With r2SCAN meta-GGA, we obtain for 1T-silicon ditelluride [P-3m1, trigonal] (uniaxially strained by +2% along [11-20], zero transverse strain) a mean Fermi speed of 4.750 10⁵ m/s.
Calculations on Ba2Mg2As2O [P63/mmc, hexagonal] with r2SCAN meta-GGA (remark: without LO-TO splitting) yield a maximum zone-center phonon frequency (no LO-TO splitting) of 577 1/cm.
With revTPSS, we obtain for Ba3S2Se [P-3m1, trigonal] a cell volume per atom of 34.1 Å³ per atom.
With B3LYP, we obtain for Ag8TeSe3 [P1, triclinic] (remark: doubtful: it includes the strain energy of another functional's geometry) an E_mix (ref. Ag2Te and Ag2Se, both P212121) of 3.396 meV atom⁻¹.
With MACE-MPA-0 (machine-learned potential), we obtain for HfNbSi2CGe3 [Cm, monoclinic] a K_0 of 76 GPa.
With HSE06 hybrid DFT, we obtain for ScInTe2 [P63/mmc, hexagonal] a K_0 of 34 GPa.
Calculations on FeNi3B2 [Fmm2, orthorhombic] with HISS (remark: not the ground state) yield a net magnetic moment μ of 0.58 μB/atom.
Calculations on YAu2Tl [Fm-3m, cubic] with DFT (PBEsol) yield a K_0 of 94 GPa.
With DFT (PBEsol), we obtain for Lu2WO6 [I-42m, tetragonal] a heat of formation of -2.97 eV atom⁻¹.
With r2SCAN meta-GGA, we obtain for Ga5N3As2 [R3m, rhombohedral] (lattice parameters set to Ga5N3P2 values) a density of states within about 0.2 eV of the Fermi energy of 0.046 states/eV per atom.
Calculations on c-zirconium(IV) nitride [I-43d, cubic] (under biaxial strain of -0.5% in the (110) plane) with r2SCAN meta-GGA yield a wavenumber of the lowest-lying optical phonon at the Brillouin zone centre (negative if imaginary) of 128.6 1/cm.
Calculations on Zr2Te [P-3m1, trigonal] with HSE06 hybrid DFT (remark: without LO-TO splitting) yield a maximum zone-center phonon frequency (no LO-TO splitting) of 250 1/cm.
With r2SCAN meta-GGA, we obtain for BaCaOTe [P63mc, hexagonal] a density of 4.293 g/cm3, an average nearest-neighbor distance ⟨d_NN⟩ of 2.497 Å, a lattice parameter along the a axis of 4.542 Å, a c of 13.90 Å and an avg. NN distance at the Te site (3 neighbors) of 3.006 Å.
Calculations on Ba2CdCaSe4 [P2/m, monoclinic] with DFT (PBEsol) yield a polycrystalline transverse sound velocity of 1.986 km/s and an elastic-constant Debye temperature T_D of 215.1 K.
With r2SCAN meta-GGA, we obtain for V6Mo3Mn2Cr [Cmmm, orthorhombic] an isotropic aggregate V_P of 6.563 km/s, a polycrystalline transverse sound velocity of 3.122 km/s and an elastic-constant Debye temperature T_D of 443.5 K.
Calculations on PdCu4As [F-43m, cubic] with HSE06 hybrid DFT yield a calculated E_gap of 0.00 eV.
With HISS, we obtain for CaSnS2 [P4/mmm, tetragonal] (lattice parameters set to CaSnSe2 values) a calculated minimum direct energy gap of 0.583 eV.
Calculations on GeSi9 [R3m, rhombohedral] with r2SCAN meta-GGA yield a directionally averaged hole effective mass (harmonic mean) of 0.209 mₑ.
Calculations on Hf6Mo3Tl2In [Cmmm, orthorhombic] with DFT (PBEsol) yield a density of states within about 0.4 eV of the Fermi energy of 0.576 states/eV per atom, a Hill-averaged shear modulus G_H of 54.34 GPa, a VRH-averaged elastic modulus E of 143.5 GPa, a highest phonon frequency at q = 0 for the cell used in the calculation of 208.0 1/cm, an E_mix (ref. Hf2MoIn and Hf2MoTl, both P4/mmm) of 0.991 meV atom⁻¹ and a VRH Poisson's ratio of 0.321.
With ωB97X, we obtain for NaSnP [P3m1, trigonal] a calculated minimum direct energy gap of 6.315 eV.
With DFT (PBEsol), we obtain for Sn5C4Si3 [P3m1, trigonal] a density of states within about 0.4 eV of the Fermi energy of 0.282 states/eV per atom.
With DFT-LDA, we obtain for BiP3 [R3, rhombohedral] a cell volume per atom of 22.5 Å³ per atom.
With HSE06 hybrid DFT, we obtain for La2YO3 [P-3m1, trigonal] a heat of formation of -2.90 eV atom⁻¹.
Calculations on Al3N2P [Imm2] (+1.6% biaxial strain in the (001) plane) with r2SCAN meta-GGA (remark: without LO-TO splitting) yield a maximum zone-center phonon frequency (no LO-TO splitting) of 658 1/cm.